platinum in Fm-3m, #225, (223) surface, unreconstructed (111) vicinal / r2SCAN+rVV10 on rescaled PBEsol geometries (remark: not checked against measurements) / electron work function 5.72 eV; vs experiment: Pt (Fm-3m): work function 5.7 eV (approximate mid-value of reported values)
elemental ruthenium in P6_3/mmc, #194, cleavage fracture on a (0001) plane decorated with Co_Ru substitutional defects, Γ_Co = 7.9 nm⁻² (1 per 2 primitive 2D cells), cell charge q = 0, cut between atomic planes spaced by 2.13 Å, post-cleavage state with Co on the geometry-optimized surface / r2SCAN / electron work function (of the face with Co) 4.70 eV
MoSi2 in I4/mmm, cleavage through a sheet of Sc on Mo sites in the (001) plane, C11b structure, 2.44 Sc per nm² or 1 per 4 primitive cells of the plane, neutral cell, cut between atomic planes 1.33 Å apart, with Si outermost on both sides, with Sc on the relaxed surface after cleaving / r2SCAN / electron work function (of the face with Sc) 4.39 eV
cobalt metal in P6_3/mmc, #194, (4-1-30) surface, unreconstructed stepped surface, (10-10) terraces with closely spaced top two planes, edge termination second lowest in PBEsol energy, with 5-fold coordinated Co as its least coordinated atom / LDA on rescaled PBEsol geometries (remark: not checked against measurements) / electron work function 4.77 eV; vs experiment: Co (phase not stated): work function 5 eV (clean surface in vacuum)
titanium(III) nitride in Fm-3m, #225, (243) surface, unreconstructed, vicinal to Ti-terminated (111), lowest-energy step-edge termination (PBEsol, midway chemical potentials), least-coordinated atom Ti with 3 neighbours, 1 excess N atom per period relative to bulk and terraces / r2SCAN+rVV10 on rescaled PBEsol geometries (remark: not checked against measurements; run without spin, though a magnetic state lies lower) / electron work function 4.12 eV; vs experiment: TiN (Fm-3m): work function 4.7 eV